Calculated properties

Crystal, Symmetry, System, Method, Remark, Result
(11-20)-oriented rhombohedral FrRuF6 surface, "R-3m, No. 166", film thickness 12.2 Å, hybrid DFT (HSE06), -, calculated band gap 3.6 eV
alpha-lithium oxide, -, "Ge_O, 1 out of 16", SCAN, -, cell spin magnetic moment 2 Bohr magnetons; maximum atom-resolved spin moment 0.696 Bohr magnetons
hexagonal Lu5Si3, "P63/mcm, No. 193", "neutral Vac_Si, 32-site supercell", hybrid DFT (HSE06), -, density of states within about 0.4 eV of the Fermi energy 0.448 states/eV per atom
IrGe2, Fm-3m, "Ga substituting for Ge, 1 in 16", DFT (r2SCAN), -, density of states within about 0.4 eV of the Fermi energy 0.442 states/eV per atom
Ta2Al3, -, "thin (100)-oriented layer, thickness ~9 Å, Ge replacing the outermost Al atoms", hybrid DFT (HSE06), -, calculated band gap 0.0 eV
K2BaCd2Te4, P-1, "Sb substituting for Cd, 1 in 6", DFT (r2SCAN), -, calculated widest gap in the density of states around EF 0.750 eV; calculated occupied-unoccupied gap 0.750 eV
KMnCO3F, P-6c2, "Au substituting for Mn, 1 in 6", hybrid DFT (HSE06), not the ground state, lattice parameter along the a axis 5.154 Å; lattice constant c 8.714 Å; mean dopant–neighbour distance over the 5 closest atoms 2.391 Å; change in cell volume per atom 2.448 %
In3AlN3As, Pm, "neutral In-on-As antisite, 32-atom cell", DFT (r2SCAN), -, average nearest-neighbor outward relaxation at the defect site -0.071 Å; largest displacement of a host atom 0.743 Å
monoclinic TiMoSe4, "Cm, No. 8", "neutral Mo_Ti, 36-site supercell", HSE12s, -, density of states within about 0.4 eV of the Fermi energy 0.341 states/eV per atom
monoclinic ordered OsSi0.5Ge0.5, "P21, No. 4", -, DFT-PBEsol, -, ΔEf -0.2 eV per atom
trigonal Pt5SSe4Te5, "P3m1, No. 156", "neutral Vac_Se (site 2 of 4), 45-site supercell", optB88-vdW, -, density of states within about 0.4 eV of the Fermi energy 0.364 states/eV per atom
orthorhombic W2TiVO8, "Imm2, No. 44", "neutral Va_O (site 2 of 4), 36-atom cell, μi = μi(pure element)", hybrid DFT (HSE06), doubtful: it includes the strain energy of another functional's geometry, formation energy 2.0 eV
Cu3AsS4, I-42m, "Pb substituting for As, 1 in 4", DFT-PBEsol, -, density of states within about 0.4 eV of the Fermi energy 0.360 states/eV per atom
(010)-oriented orthorhombic Pd5Ag surface, "Cmmm, No. 65", film thickness 11.7 Å, rev-vdW-DF2, -, E_vac − EF 5.2 eV
orthorhombic Ga5AlP2As4, "Pmm2, No. 25", "neutral Al_Ga (site 4 of 5), 24-atom cell, μi = μi(pure element)", r²SCAN+D3(BJ)-ATM, -, formation energy -0.4 eV
Sc3Ir2Ni, P4/mmm, "(101) surface, 12.0 Å film", vdW-DF-cx, -, density of states within about 0.2 eV of the Fermi energy 0.418 states/eV per atom